First-principles data

At the r²SCAN level, a Zn atom (bonded to 4 O; 2.82 Å from the defect) at interstitial H (charge -1; as a hydroxyl; nearest metals In at 2.4 Å, In at 2.5 Å, Zn at 2.6 Å, Zn at 2.8 Å and Ga at 3.1 Å) in low-density a-InGaZnO4 (ρ = 5.24 g/cm³) (remark: such values missed their lab check; a learned potential made the glass; metals trap two of the electrons, and in HSE06 such forms are almost never as stable as charge +1; includes a lasting rearrangement of the glass) shows a ⁶⁷Zn quadrupole coupling constant (C_Q) of 19.3 MHz and a quadrupole asymmetry parameter η of 0.47.